Simulation summary

compound	space group	theory	result
Bi2SSe2	R3m, no. 160	r2SCAN+rVV10	m* of holes parallel to the (001) plane 0.53 m0; hole effective mass along the c axis 1.5 m0
K3MnCl7	P4/mbm	r2SCAN+U+rVV10	m* of holes parallel to the (001) plane 5.5 m0; hole effective mass along the c axis 13 m0
Ba2Zn2As3	C2/m	r2SCAN+rVV10	b-axis hole mass m_h,b 0.22 m0; effective mass of holes at 10° to the ab-plane normal 0.53 m0; hole effective mass at 10° from the a axis 9.9 m0
Ba2LaMnSe5	Cmc21, no. 36	r2SCAN+rVV10	hole effective mass along the c axis 3.2 m0; hole mass along the a-axis 4.2 m0; b-axis hole mass m_h,b 7.2 m0
K2CrMoN4	P1	DFT-r2SCAN	effective mass of holes at 16° to the ab-plane normal 0.64 m0; hole effective mass at 18° from the a axis 2.2 m0; m_h* (17° from b*) 2.4 m0
CaO8P2Si	C2/m, no. 12	DFT-r2SCAN	hole mass 10° off [101] 33 m0; hole effective mass perpendicular to that direction 1.2 m0
C16H13NO2	P-1, no. 2	r2SCAN+rVV10	hole mass 26° off [1−11] 3.9 m0; hole effective mass at 20° from the b axis 7.7 m0; hole mass 13° off [10−1] 13 m0
C3H7NO4	Pna21, no. 33	r2SCAN+rVV10	hole effective mass along the c axis 10 m0; b-axis hole mass m_h,b 18 m0; hole mass along the a-axis 32 m0
CsRbSe3Si	C2/m, no. 12	r2SCAN+rVV10	b-axis hole mass m_h,b 1.6 m0; hole effective mass perpendicular to the ab plane 2.0 m0; hole mass along the a-axis 3.1 m0
C11H8AgN3O3S	P-1, no. 2	r2SCAN+rVV10	b-axis hole mass m_h,b 26 m0
Ca2N3Ta	Cmc21, no. 36	DFT-r2SCAN	hole effective mass along the c axis 0.62 m0; b-axis hole mass m_h,b 1.3 m0; hole mass along the a-axis 7.9 m0
LaLi2O2PrTe2	P4mm, no. 99	DFT-r2SCAN	m* of holes parallel to the (001) plane 0.44 m0; hole effective mass along the c axis 1.7 m0